{"formula": "ordered WSe1.5Te0.5", "case": "free-standing 2D crystal, uniaxial ΔL/L_0 = +1.5% along the in-plane direction orthogonal to a shortest lattice vector", "xc": "PBE", "remark": "doubtful", "electron affinity [eV]": 3.86}
{"formula": "ordered GaSe0.5S0.5", "sg": "#156", "case": "biaxial ε_∥ = -3%, (0001) plane", "xc": "r2SCAN+rVV10", "computed band gap [eV]": 1.78}
{"formula": "CuPt-ordered InSb0.5As0.5", "sg": "#160", "xc": "LDA", "remark": "doubtful", "density of states within about 0.2 eV of the Fermi level [states/eV per atom]": 0.030}
{"formula": "KCd4P3", "sg": "R-3m", "case": "+3% biaxial strain in the (0001) plane", "xc": "PBEsol", "strain normal to the (0001) plane [%]": -2.534}
{"formula": "cubic sodium tetrathioantimonate", "case": "at a pressure of 0.5 GPa", "xc": "r2SCAN", "computed smallest direct gap [eV]": 2.405}
{"formula": "CdCl2", "sg": "R-3m", "case": "+3% biaxial strain in the (0001) plane, other dimensions held", "xc": "PBE+D3(BJ)", "mean electron effective mass [electron masses]": 0.39}
{"formula": "W2TiMoO8 (tungsten titanium molybdenum oxide)", "sg": "#8", "xc": "r2SCAN", "mean distance from the Mo site to its 6 nearest neighbours [Å]": 2.045}
{"formula": "InN", "sg": "F-43m", "case": "+3% uniaxial strain along [110]", "xc": "MS2", "computed band gap [eV]": 0.00, "lab value": "unstrained InN (zincblende, F-43m): band gap = 0.61 eV (direct)"}